Simulation summary

crystal; case; theory; remark; Bader charge on the reacting Al atom in the transition state [e]; Bader charge on the reacting O atom in the transition state [e]; Bader charge on the reacting W atom in the transition state [e]; Bader charge on the reacting Cl atom in the transition state [e]
amorphous Al2O3 with 7.2 OH per nm²; reaction WCl5 → WCl4* + Cl*, 1.11 nm² cell; r2SCAN+rVV10; "an unconfirmed saddle; one patch of a glass that a learned potential made; other bonds change too; the slab has a lower form"; 2.58; -1.12; 2.40; -0.82